Calculated properties

| formula | space group | theory | theoretical electronic band gap [eV] | experiment |
|---|---|---|---|---|
| zinc-blende SiGe | F-43m, cubic | DFT-HSE06 | 1.14 | Si0.5Ge0.5 (alloy, amorphous): optical gap = 1.45 eV (film, hydrogenated a-Si,Ge:H, about 50 at.% Ge, glow discharge, Tauc plot) |